Simulation summary

r2SCAN gives NaAg2MnF6 (space group P21/c) a largest spin moment on one atom of 3.760 μB.
PBE+U gives CsMnV2O7 (space group P2/c) a largest spin moment on one atom of 3.880 μB.
PBE predicts that RbVBr3 (space group P63/mmc) (in the RbVCl3 lattice) has a largest spin moment on one atom of 2.584 μB. Measurements on unstrained RbVBr3 (hexagonal, P63/mmc) find an ordered moment of 1.5 μB (for V, extrapolated to 0 K).
PBEsol predicts that cubic perovskite potassium nickel trifluoride (space group Pm-3m) has a largest spin moment on one atom of 1.556 μB. Measurements on it find an ordered moment of 1.9 μB (perovskite, for Ni, neutron diffraction).
PBE+U predicts that Ba2MnAlF9 (space group P21) has a largest spin moment on one atom of 4.660 μB.
revPBE predicts that FeMnF4 (space group Cmmm) has a largest spin moment on one atom of 4.631 μB.
PBE gives TaFe4Ni5Al2 (space group P4/mmm) a largest spin moment on one atom of 2.080 μB.
PBE gives NbTi3O8 (space group C2/m) (+1.5% biaxial strain in the (001) plane) a largest spin moment on one atom of 0.190 μB, an energy relative to the unstrained cell of 4.313 meV/atom and a mean in-plane stress, positive in tension of 4.419 GPa.
LDA gives Mo3VTe8 (space group P-6m2) ((0001) in-plane biaxial strain of +3%) a largest spin moment on one atom of 0.911 μB.
r2SCAN gives Ba3MnNiO6 (space group C2/c) a largest spin moment on one atom of 3.680 μB.
PBE predicts that potassium hexachloromolybdate(III) (K3MoCl6) (space group Fm-3m) has a largest spin moment on one atom of 2.476 μB.
PBEsol predicts that VAlO3 (space group Pnma) has a largest spin moment on one atom of 1.528 μB and an energy relative to the R32 structure of 96.73 meV/atom.
r2SCAN predicts that MnZrO3 (space group R-3) has a largest spin moment on one atom of 4.513 μB.
PBEsol predicts that Fe3GaO6 (space group R3) has a largest spin moment on one atom of 3.736 μB.
r2SCAN predicts that Ag5MnF8 (space group P-1) has a largest spin moment on one atom of 3.780 μB.
PBEsol predicts that Sr2NbRuO6 (space group P4/mcc) has a largest spin moment on one atom of 0.466 μB and an energy relative to the I4/m order of 17.26 meV/atom.
r2SCAN gives MgTlVO4 (space group Pnma) a largest spin moment on one atom of 0.000 μB.
LDA gives KCr3O8 (space group C2/m) ([001] axis strained uniaxially by -2%) a largest spin moment on one atom of 1.703 μB.
PBE+D3(BJ) gives vanadium diselenide (VSe2) (space group P-3m1) (remark: doubtful) a largest spin moment on one atom of 0.351 μB.
r2SCAN predicts that Ba2H6CoO6 (space group P21/c) ((010) in-plane biaxial strain of +3.6%) has a largest spin moment on one atom of 2.548 μB.
HSE06 predicts that SrMn2BiO6 (space group I4mm) (spins ferromagnetic) has a largest spin moment on one atom of 3.055 μB.
PBE+U gives K2NiCrF7 (space group Imma) a largest spin moment on one atom of 2.930 μB.
PBE+U predicts that LiBaMn2F11 (space group I4/mcm) has a largest spin moment on one atom of 2.950 μB.
PBE+U predicts that CsRb2MnF6 (space group P-1) has a largest spin moment on one atom of 3.830 μB.